We ran r²SCAN on rhombohedral GaAlN2 (R3m) (-0.5% [11-20] uniaxial strain) and found that its mean transverse normal strain is 0.118 %. We ran GGA-PBEsol on rhombohedral CaScSe2 (R-3m) (in the unit cell of CaYSe2) and found that its DOS within ~0.2 eV of EF is 0.532 states/eV per atom, its Fermi-surface average of vF is 4.276 10⁵ m/s, its direction-averaged ωp is 3.781 eV, its Drude plasma frequency for light polarized in the basal plane is 4.093 eV, its ħω_p,c is 3.062 eV and its direction-averaged ρλ is 17.77 10⁻¹⁶ Ω m². When tetragonal IrCuZnAl (I-4m2) is calculated with PET-OMAD-S (machine-learned potential), the ΔHf is -0.4 eV per atom. When cubic CsAg3Br4 (Pm-3m) is calculated with DFT-LDA, the orientationally averaged effective hole mass (harmonic average) is 0.599 m0, the G_VRH is 10.10 GPa, the isotropic Young's modulus in the Voigt–Reuss–Hill (VRH) scheme is 27.85 GPa, the maximum zone-centre vibrational frequency of the computational cell is 228.4 cm⁻¹, the Poisson's ratio (Voigt–Reuss–Hill average) is 0.378 and the polycrystalline longitudinal sound velocity is 2.966 km/s. We ran SevenNet-0+D3(BJ) (machine-learned potential) on zinc-blende GaN (F-43m) ([110], [001] shear strain component = +1.2%) and found that its energy relative to the unstrained structure is 0.652 meV per atom and its shear stress is 1.515 GPa. We ran r²SCAN on La6MoO12 (R-3) (at 8 GPa) and found that its ε(0) is 23. When orthorhombic Sc2MnRu3Si4 (C222) is calculated with DFT-LDA, the total magnetic moment per atom is 0.2 μB/atom. When Ba2ZnCu (P4/mmm) (on the lattice of Ba2AuCu) is calculated with DFT-LDA, the DOS within ~0.2 eV of EF is 1.048 states/eV per atom. We ran r²SCAN on rhombohedral GaAlB3N5 (R3m) ((0001)-plane biaxial strain: +1.5%, cell clamped out of plane) and found that its lowest Γ-point phonon frequency excluding acoustic modes (imaginary reported as negative) is 133.1 cm⁻¹, its mean electronic dielectric constant ε∞ is 4.840, its direction-averaged n(0) is 2.200 and its optical birefringence (extraordinary minus ordinary) is -0.029. When InTaO4 (Cmmm) is calculated with revTPSS, the calculated E_gap is 2.5 eV. When orthorhombic Cs2CaBrClI2 (Immm) is calculated with HSE, the calculated E_gap is 5.3 eV. When NaZr2BiTe2 (R-3m) is calculated with r²SCAN, the ΔHf is -0.8 eV per atom. When chalcopyrite CuBSe2 (ε_biax = +1% in the (001) plane) is calculated with r²SCAN, the a is 5.339 Å, the unit-cell edge length c is 9.569 Å, the D_calc is 5.656 g/cm³, the nearest-neighbor distance averaged over all atoms is 2.169 Å, the distance from boron to the closest atom in its first coordination shell is 2.094 Å and the longest B–neighbour distance in the first coordination sphere is 2.094 Å. When tetragonal TiCo2Ni (P4/mmm) is calculated with r²SCAN+SOC (remark: doubtful), the total magnetic moment per atom is 0.4 μB/atom. When trigonal PdCu2 (P-3m1) is calculated with DFT-LDA, the DOS within ~0.2 eV of EF is 0.392 states/eV per atom and the Fermi-surface average of vF is 7.478 10⁵ m/s. We ran DFT-LDA on cubic Pt3Al (Pm-3m) and found that its volume per atom is 14 Å^3/atom. We ran GGA-PBEsol on antiperovskite Sc3InN (Pm-3m) (-3% uniaxial strain along [111], other dimensions held) and found that its DOS within ~0.2 eV of EF is 0.441 states/eV per atom, its energy relative to the unstrained structure is 11.81 meV per atom and its applied uniaxial stress (σ > 0 for tension) is -7.583 GPa. We ran HSE on cubic AgMgBi (F-43m) (at 3 GPa) and found that its DOS within ~0.2 eV of EF is 0.158 states/eV per atom and its Fermi-surface average of vF is 8.767 10⁵ m/s. When PtAu (P4/mmm) (1 + 1 superlattice) is calculated with HSE, the DOS within ~0.4 eV of EF is 0.537 states/eV per atom. When GaNbO4 (P21212) is calculated with PET-OMAD-S (machine-learned potential), the lowest Γ-point phonon frequency excluding acoustic modes (imaginary reported as negative) is 99.41 cm⁻¹. When CsRbLi2BrCl3 (Cm) is calculated with HSE, the volume per atom is 30 Å^3/atom. When cubic SrInF6 (Fm-3m) is calculated with r²SCAN, the DOS within ~0.2 eV of EF is 2.277 states/eV per atom. When tetragonal CdHg2Te3 (I-4m2) is calculated with GGA-PBEsol (remark: doubtful: two programs disagree under PBEsol), the lattice thermal conductivity (κxx + κyy + κzz)/3 at 300 K is 1.584 W m-1 K-1, the lattice thermal conductivity perpendicular to the c axis at 300 K is 1.685 W m-1 K-1, the c-axis κ_lat at 300 K is 1.383 W m-1 K-1 and the average lattice thermal conductivity of the isotopically pure crystal at 300 K is 1.590 W m-1 K-1. We ran GGA-PBEsol on hexagonal LaPtP (P63/mmc) and found that its bulk elastic modulus is 127 GPa.